DFT results

When the gas-phase reaction BiH2I → BiH2 + I is calculated with ωB97M(2)//PBE0-D3(BJ) (remark: not checked against measurements), the bond dissociation energy at 298 K (as an enthalpy) is 195.1 kJ/mol. We ran CCSD(T)//PBE0-D3(BJ) on the gas-phase reaction Hf(MeCp)Br3 → Hf(MeCp)Br2 + Br (remark: not checked against measurements) and found that its bond dissociation energy at 298 K (as an enthalpy) is 422.8 kJ/mol. When the gas-phase reaction Fe(CO)4(NMe3) → Fe(CO)3(NMe3) + CO is calculated with PBE0-D3(BJ) (remark: this method missed its lab check; a ground state's spin is unsure), the bond dissociation energy at 298 K (as an enthalpy) is 111.0 kJ/mol and the entropy of reaction at 298 K and 1 bar is 194 J/(mol K). When the gas-phase reaction VBr3 → VBr2 + Br is calculated with ωB97M-V//PBE0-D3(BJ) (remark: the program warned about an electronic state), the bond dissociation energy at 298 K (as an enthalpy) is 255.2 kJ/mol, the free energy change ΔG for the reaction at 298 K, 1 bar is 220 kJ/mol, the free energy change ΔG for the reaction at 500 K, 1 bar is 196 kJ/mol and the free energy change ΔG for the reaction at 700 K, 1 bar is 172 kJ/mol. When the gas-phase reaction LaCp2(NEt2) → LaCp2 + NEt2 is calculated with ωB97M-V//PBE0-D3(BJ) (remark: not checked against measurements), the bond dissociation energy at 298 K (as an enthalpy) is 352.9 kJ/mol, the free energy change ΔG for the reaction at 298 K, 1 bar is 300 kJ/mol, the free energy change ΔG for the reaction at 500 K, 1 bar is 262 kJ/mol and the free energy change ΔG for the reaction at 700 K, 1 bar is 223 kJ/mol. We ran ωB97M-V//PBE0-D3(BJ) in PySCF on the gas-phase reaction Pt(CO)3(PF3) → Pt(CO)2(PF3) + CO (remark: not checked against measurements) and found that its bond dissociation energy at 298 K (as an enthalpy) is 50.9 kJ/mol. When the gas-phase reaction GaF3(OMe2) → GaF3 + Me2O is calculated with PBE0-D3(BJ) (remark: this method missed its lab check), the bond dissociation energy at 298 K (as an enthalpy) is 117.6 kJ/mol and the entropy of reaction at 298 K and 1 bar is 143 J/(mol K). We ran PBE0-D3(BJ) on the gas-phase reaction ZnMe(SMe) → ZnMe + SMe (remark: not checked against measurements) and found that its bond dissociation energy at 298 K (as an enthalpy) is 319.1 kJ/mol and its entropy of reaction at 298 K and 1 bar is 139 J/(mol K). We ran r2SCAN-D4//PBE0-D3(BJ) on the gas-phase reaction SiH3(OtBu) → SiH3 + OtBu (remark: not checked against measurements) and found that its bond dissociation energy at 298 K (as an enthalpy) is 429.2 kJ/mol. When the gas-phase reaction BiMe2(OtBu) → BiMe2 + OtBu is calculated with ωB97M(2)//PBE0-D3(BJ) (remark: not checked against measurements), the bond dissociation energy at 298 K (as an enthalpy) is 266.4 kJ/mol. When the gas-phase reaction Hf(NEt2)4 → Hf(NEt2)3 + NEt2 is calculated with ωB97M-V//PBE0-D3(BJ) (remark: not checked against measurements), the bond dissociation energy at 298 K (as an enthalpy) is 398.0 kJ/mol, the free energy change ΔG for the reaction at 298 K, 1 bar is 335 kJ/mol, the free energy change ΔG for the reaction at 500 K, 1 bar is 291 kJ/mol and the free energy change ΔG for the reaction at 700 K, 1 bar is 248 kJ/mol. We ran ωB97M-V//PBE0-D3(BJ) on the gas-phase reaction Ge(NMe2)2 → Ge(NMe2) + NMe2 (remark: not checked against measurements) and found that its bond dissociation energy at 298 K (as an enthalpy) is 282.4 kJ/mol, its free energy change ΔG for the reaction at 298 K, 1 bar is 227 kJ/mol, its free energy change ΔG for the reaction at 500 K, 1 bar is 188 kJ/mol and its free energy change ΔG for the reaction at 700 K, 1 bar is 151 kJ/mol. We ran PBE0-D3(BJ) on the gas-phase reaction BMe(OH)2 → BMe(OH) + OH (remark: not checked against measurements) and found that its bond dissociation energy at 298 K (as an enthalpy) is 598.5 kJ/mol and its entropy of reaction at 298 K and 1 bar is 162 J/(mol K). We ran r2SCAN-D4//PBE0-D3(BJ) on the gas-phase reaction WF4Cl2 → WF3Cl2 + F and found that its bond dissociation energy at 298 K (as an enthalpy) is 459.7 kJ/mol. We ran PBE0-D3(BJ) on the gas-phase reaction Ru(EtCp)2 → Ru(EtCp) + EtCp (remark: not checked against measurements) and found that its bond dissociation energy at 298 K (as an enthalpy) is 571.1 kJ/mol and its entropy of reaction at 298 K and 1 bar is 240 J/(mol K). We ran ωB97M-V//PBE0-D3(BJ) on the gas-phase reaction AlMe3(SMe2) → AlMe3 + Me2S (remark: this method missed its lab check) and found that its bond dissociation energy at 298 K (as an enthalpy) is 70.3 kJ/mol, its free energy change ΔG for the reaction at 298 K, 1 bar is 24 kJ/mol, its free energy change ΔG for the reaction at 500 K, 1 bar is -7 kJ/mol and its free energy change ΔG for the reaction at 700 K, 1 bar is -37 kJ/mol. We ran CCSD(T)//PBE0-D3(BJ) on the gas-phase reaction TiF4(SMe2) → TiF4 + Me2S (remark: not checked against measurements) and found that its bond dissociation energy at 298 K (as an enthalpy) is 54.4 kJ/mol. We ran r2SCAN-D4//PBE0-D3(BJ) on the gas-phase reaction Ru(CO)4(NCMe) → Ru(CO)3(NCMe) + CO (NCMe: acetonitrile) (remark: this method missed its lab check) and found that its bond dissociation energy at 298 K (as an enthalpy) is 126.7 kJ/mol. We ran r2SCAN-D4//PBE0-D3(BJ) on the gas-phase reaction Al(nacnac)3 → Al(nacnac)2 + nacnac (nacnac: N,N'-dimethyl-2,4-pentanediiminato) (remark: not checked against measurements; the program warned about an electronic state) and found that its bond dissociation energy at 298 K (as an enthalpy) is 283.2 kJ/mol. We ran r2SCAN-D4//PBE0-D3(BJ) on the gas-phase reaction WF6(AsH3) → WF6 + AsH3 (remark: this method missed its lab check; a ligand is only loosely held) and found that its bond dissociation energy at 298 K (as an enthalpy) is 0.1 kJ/mol. We ran r2SCAN-D4//PBE0-D3(BJ) on the gas-phase reaction BMe2 → BMe + Me (remark: not checked against measurements) and found that its bond dissociation energy at 298 K (as an enthalpy) is 336.4 kJ/mol. We ran ωB97M(2)//PBE0-D3(BJ) on the gas-phase reaction InCl2(OtBu) → InCl2 + OtBu (remark: not checked against measurements) and found that its bond dissociation energy at 298 K (as an enthalpy) is 305.0 kJ/mol. We ran ωB97M-V//PBE0-D3(BJ) on the gas-phase reaction MoCl2 → MoCl + Cl and found that its bond dissociation energy at 298 K (as an enthalpy) is 384.6 kJ/mol, its free energy change ΔG for the reaction at 298 K, 1 bar is 352 kJ/mol, its free energy change ΔG for the reaction at 500 K, 1 bar is 328 kJ/mol and its free energy change ΔG for the reaction at 700 K, 1 bar is 305 kJ/mol. When the gas-phase reaction LaBr3 → LaBr2 + Br is calculated with PBE0-D3(BJ) (remark: not checked against measurements), the bond dissociation energy at 298 K (as an enthalpy) is 449.8 kJ/mol and the entropy of reaction at 298 K and 1 bar is 132 J/(mol K). When the gas-phase reaction GaMe3(PH3) → GaMe3 + PH3 is calculated with ωB97M(2)//PBE0-D3(BJ) (remark: this method missed its lab check), the bond dissociation energy at 298 K (as an enthalpy) is 29.2 kJ/mol. When the gas-phase reaction IrI3 → IrI2 + I is calculated with CCSD(T)//PBE0-D3(BJ) (remark: not checked against measurements; a ground state's spin is unsure; spin-orbit coupling is treated only roughly; the program warned about an electronic state), the bond dissociation energy at 298 K (as an enthalpy) is 115.6 kJ/mol. When the gas-phase reaction BMe2(OSiH3) → BMe(OSiH3) + Me is calculated with ωB97M-V//PBE0-D3(BJ) (remark: not checked against measurements), the bond dissociation energy at 298 K (as an enthalpy) is 435.8 kJ/mol, the free energy change ΔG for the reaction at 298 K, 1 bar is 388 kJ/mol, the free energy change ΔG for the reaction at 500 K, 1 bar is 354 kJ/mol and the free energy change ΔG for the reaction at 700 K, 1 bar is 321 kJ/mol. When the gas-phase reaction TiCl3Br → TiCl3 + Br is calculated with ωB97M-V//PBE0-D3(BJ) (remark: unsure, as CCSD(T) disagrees), the bond dissociation energy at 298 K (as an enthalpy) is 274.0 kJ/mol, the free energy change ΔG for the reaction at 298 K, 1 bar is 233 kJ/mol, the free energy change ΔG for the reaction at 500 K, 1 bar is 206 kJ/mol and the free energy change ΔG for the reaction at 700 K, 1 bar is 179 kJ/mol. When the gas-phase reaction Ti(vinyl)Cl3 → TiCl3 + vinyl is calculated with CCSD(T)//PBE0-D3(BJ) (remark: not checked against measurements), the bond dissociation energy at 298 K (as an enthalpy) is 256.9 kJ/mol. When the gas-phase reaction Ta(NEt)F3 → Ta(NEt)F2 + F is calculated with CCSD(T)//PBE0-D3(BJ), the bond dissociation energy at 298 K (as an enthalpy) is 623.9 kJ/mol. When the gas-phase reaction AlEt3(C2H4) → AlEt3 + C2H4 is calculated with ωB97M-V//PBE0-D3(BJ) (remark: this method missed its lab check; a ligand is only loosely held), the bond dissociation energy at 298 K (as an enthalpy) is 36.3 kJ/mol, the free energy change ΔG for the reaction at 298 K, 1 bar is -7 kJ/mol, the free energy change ΔG for the reaction at 500 K, 1 bar is -37 kJ/mol and the free energy change ΔG for the reaction at 700 K, 1 bar is -65 kJ/mol. When the gas-phase reaction In(OSiMe3)3 → In(OSiMe3)2 + OSiMe3 is calculated with ωB97M-V//PBE0-D3(BJ) (remark: not checked against measurements), the bond dissociation energy at 298 K (as an enthalpy) is 369.8 kJ/mol, the free energy change ΔG for the reaction at 298 K, 1 bar is 308 kJ/mol, the free energy change ΔG for the reaction at 500 K, 1 bar is 263 kJ/mol and the free energy change ΔG for the reaction at 700 K, 1 bar is 218 kJ/mol.